{"formula": "CH2CHCHCH2 adsorbed on the Ru(0001) surface", "xc": "detailed balance with unit sticking on optB88-vdW//rev-vdW-DF2", "remark": "the same calculation in rev-vdW-DF2 missed its lab check on binding energies", "log10 k_des (s⁻¹) at 200 °C": -6.2, "log10 k_des (s⁻¹) at 300 °C": -2.0, "log10 k_des (s⁻¹) at 400 °C": 1.0}
{"formula": "gas-phase dissociative electron attachment e⁻ + MoO(NMe2) → MoO + NMe2⁻", "xc": "r2SCAN-D4//ωB97X-D3(BJ)", "remark": "not checked against measurements", "thermochemical onset at 0 K [eV]": 3.10}
{"formula": "InGaZnO4", "sg": "P2/m", "case": "Na migration by the interstitial mechanism, with its cations ordered, path: the lowest for long-range travel along one line, charge +1", "xc": "HSE", "remark": "a rival form or path lies close; not checked against measurements", "lowest principal component of the activation elastic dipole tensor, transition state minus the orientation average of the ground state (positive if the crystal expands) [eV]": -0.1, "ΔP2 (ΔP1 ≤ ΔP2 ≤ ΔP3), principal values of the saddle-point elastic dipole minus the orientation-averaged ground-state dipole, positive = expansive [eV]": 6.0, "largest principal value of the saddle-point elastic dipole tensor relative to the orientationally averaged ground-state dipole tensor (positive for lattice expansion) [eV]": 10.9}
{"formula": "wurtzite Al0.75Sc0.25N with As on 8.33% of the anion sites", "case": "stress-free, one quasi-random Al36Sc12N44As4 cell", "xc": "r²SCAN", "remark": "not checked against measurements", "unit-cell dimension a [Å]": 3.303, "c lattice parameter [Å]": 5.064}
{"formula": "junction between (0001)-oriented hcp Ti and (111)-oriented fcc Rh", "case": "bottom-up sequence, lattice matching 13:16 (surface cells), largest strain 0.8%, in-plane rotation of close-packed rows 14° per successive crystal", "xc": "RPBE", "remark": "the same calculation in r2SCAN missed its lab check; an idealized interface", "adhesion work of Rh atop Ti [J/m2]": 4.69}
{"formula": "loss of one H atom from adsorbed CH3O to the Mo(111) surface, leaving HCHO* and H*", "xc": "harmonic transition-state theory on rev-vdW-DF2", "remark": "this method missed its lab check on barriers", "log10(k1/s⁻¹), forward step, T = 200 °C": 7.1, "log10(k1/s⁻¹), forward step, T = 300 °C": 7.9, "log10(k1/s⁻¹), forward step, T = 400 °C": 8.6, "log10(k_rev/s⁻¹) at 300 °C, per site at unit coverages": 6.0}
{"formula": "InLi2", "sg": "Cmcm", "case": "r2SCAN-relaxed structure, c < a < b", "xc": "GGA-PBEsol", "G/A (ballistic) across (001) [×10¹⁵ S/m²]": 0.577, "G/A (ballistic) across (100) [×10¹⁵ S/m²]": 0.471, "G/A (ballistic) across (010) [×10¹⁵ S/m²]": 0.369, "G/A (ballistic) across (110) [×10¹⁵ S/m²]": 0.466, "G/A (ballistic) across (101) [×10¹⁵ S/m²]": 0.515, "G/A (ballistic) across (011) [×10¹⁵ S/m²]": 0.563}
{"formula": "4H-carborundum", "case": "P replacing C paired with a Si-site vacancy, Si_h–C_k site pair, total magnetization 1 μ_B (q = 0) and 0 μ_B (q = -1)", "xc": "HISS", "remark": "the same atoms are lower as another defect; the spin is unsure; it has rearranged away from the named sites; one charge would lose its carrier to a band", "total mass-weighted distortion ΔQ (0/-1) [amu^½ Å]": 6.86, "largest atomic displacement between the 0 and -1 charge states [Å]": 0.98}
{"formula": "the Ni adatom on Al-terminated CsCl-type NiAl(210)", "case": "ideal cut, lowest-energy termination", "xc": "RPBE", "remark": "not checked against measurements", "ΔEf^eff vs. stoichiometric bulk at 300 °C [eV]": 0.29}
{"formula": "amorphous SiN:H network in which H makes up 20% of the atoms (Si44N62H26 cell)", "case": "one Xe atom, in a ring of 7 Si and 7 N atoms at the bottleneck of a single cell, with a closest contact of 2.51 Å (Xe–H), centered 1.71 Å from the nearest atom in the unperturbed amorphous structure", "xc": "transition-state theory on r2SCAN+rVV10", "remark": "not checked against measurements; the glass is a bond-switching model; bonds of the glass change; uncertain by an order of magnitude or more; a real film may be far more permeable", "log10(P in mol/m/s/Pa) for the given cell, dilute-gas regime, 25 °C": -115.3, "log10(P in mol/m/s/Pa) for the given cell, dilute-gas regime, 200 °C": -78.2, "log10(P in mol/m/s/Pa) for the given cell, dilute-gas regime, 400 °C": -59.3}
{"formula": "α-trisilicon tetranitride", "case": "Pt at an interstitial site, Δμi = 0 for all elements, relative to the elemental phases", "xc": "HSE", "remark": "a lower state may be missing; a hybrid suits this metal reservoir poorly; not checked against measurements", "formation energy E_f of the defect with charge -4 for a Fermi level at the top of the valence band [eV]": 24.80}
{"formula": "amorphous Ga2O3", "case": "Ga atom (bonded to 5 O; 3.49 Å from the defect) at an O vacancy (charge 0; the missing O was bonded to 3 Ga; nearest metals Ga at 1.5 Å, Ga at 1.7 Å, Ga at 2.2 Å, Ga at 3.3 Å and Ga at 3.5 Å)", "xc": "r²SCAN", "remark": "not checked against measurements; a learned potential made the glass; with the core hole its sign may differ", "Ga 1s BE shift (initial state only) vs. mean Ga BE of the defect-free film [eV]": 0.53, "Ga 1s binding energy shift in the initial-state approximation, relative to the same atom without the defect [eV]": 0.05}